| Compound | Symmetry | System | Functional | Remark | Substitution energy E_sub [eV] |
|---|---|---|---|---|---|
| wurtzite GaAs | - | Bi incorporated on the As sublattice, sublattice concentration 1/24 | DFT (PBEsol) | - | 1.14 |
| Pt2Te3 | C2/m | W substituting for Pt (next to 3 Pt and 3 Te), 1 in 12 | vdW-DF-cx | doubtful: it includes the strain energy of another functional's geometry | 1.42 |